According to LDA, the (110) surface of Ge2Sn in Imma, no. 74 (9.9 Å film with H-terminated surfaces) has an ionization energy of 4.75 eV. At the rVV10 level, a freestanding sheet of Ga6S2SeTe3 in Cm, no. 8 (2-layer) (remark: doubtful) shows an ionization energy of 5.17 eV. According to LDA, the (001) surface of CsI3Zn in C2/m, no. 12 (film thickness 12.3 Å) has an ionization energy of 5.41 eV. According to HSE12, the (010) surface of ordered Cd0.8Hg0.2Se0.2Te0.8 in Imm2, no. 44 (film thickness 11.4 Å) has an ionization energy of 5.87 eV. At the HSE06 level, the (010) surface of ordered AlP0.2As0.2Sb0.6 in Imm2, no. 44 (film thickness 6.3 Å) shows an ionization energy of 5.23 eV. According to HISS, the (100) surface of Mg2Cd3Se2Te3 in Imm2 (4.5 Å film) has an ionization energy of 6.35 eV. At the r2SCAN+D3(BJ)-ATM level, the (110) surface of Rb2MgCdF6 in Fm-3m (9.0 Å film) shows an ionization energy of 7.28 eV. At the mBEEF level, the (001) surface of SrHN in Cmcm (16.3 Å film) shows an ionization energy of 2.94 eV. At the TASK level, the (010) surface of MgHgS2 in Pmc21 (21.0 Å film) shows an ionization energy of 6.52 eV. According to PBEsol, the (11-20) surface of ordered Ba0.5Sr0.5Cl2 in R-3m, no. 166 (film thickness 7.5 Å) has an ionization energy of 5.95 eV. According to HSE06+D3(BJ), a freestanding sheet of ordered HfSe0.5Te1.5 in Pm, no. 6 (3-layer) (remark: doubtful) has an ionization energy of 4.97 eV. According to r2SCAN, the (11-20) surface of Al2Ga2NP3 in P3m1, no. 156 (film thickness 9.2 Å) has an ionization energy of 5.59 eV. According to PBEsol, the (311) surface of Si (16.4 Å film with H-terminated surfaces) has an ionization energy of 4.75 eV. According to r2SCAN+D3(BJ), a freestanding sheet of HfS4Sn in P2_1/m, no. 11 (2-layer) has an ionization energy of 6.91 eV. At the TPSS level, a freestanding sheet of SSb2Te2 in P2/m, no. 10 (3-layer) shows an ionization energy of 4.99 eV. According to PBEsol, the (001) surface of beta-PbO2 in P42/mnm (5.1 Å film) has an ionization energy of 6.33 eV.